Computed values

Task: estimate the PBEsol on HSE06 geometries result for a nearest-neighbor Al_{Hf}–F_{O} pair in HfO2 (Pca21, #29) (charge +1, spin 1/2, on the O site with 3 Hf at a mean 2.10 Å, about C1 symmetry, nucleus: F with 2 Hf at 2.10 to 2.24 Å and 1 Al at 2.32 Å, part of the defect, 2.92 Å from the atom with the most spin) (remark: a lower, rearranged state exists; the electron may be partly the host's own; in a test radical the isotropic part was over 25% off the all-electron value).
Answer: isotropic ¹⁹F hyperfine coupling constant -5.48 MHz and anisotropic ¹⁹F hyperfine constant b (A∥ = a + 2b) 2.04 MHz